compound & case & method & remark & adsorption energy before reaction (negative if bound) [eV] \\
\hline
β-Si3N4(0001) surface with 6.0 NH2/nm² and 6.0 NH/nm² & reaction Ta-N-H* + Si2Cl6 → Ta-N-Si(SiCl3)Cl2* + HCl (next cycle's ligand exchange; following N-H* + TaCl5 → N-TaCl4* + HCl and then N-TaCl4* + NH3 → N-TaCl3(NH2)* + HCl and then N-TaCl3(NH2)* + NH3 → N-TaCl2(NH2)2* + HCl and then N-TaCl2(NH2)2* + NH3 → N-TaCl(NH2)3* + HCl and then N-TaCl(NH2)3* + NH3 → N-Ta(NH2)4* + HCl; the grafted Ta is bonded to one NH of the surface; SiCl3 = trichlorosilyl), 1.50 nm² supercell & HSE06-D3(BJ)//r2SCAN+rVV10 & not checked against measurements & -1.70 \\
clean AlN(0001) (2×2) Al-adatom surface & reaction PH3(g) → PH2* + H* (dissociative adsorption; PH2 goes to the Al rest atom and H to the Al adatom) at an adatom and the nearest rest atom (bare Al and bare Al), 1.00 nm² supercell & rev-vdW-DF2//r2SCAN+rVV10 & not checked against measurements & -1.29 \\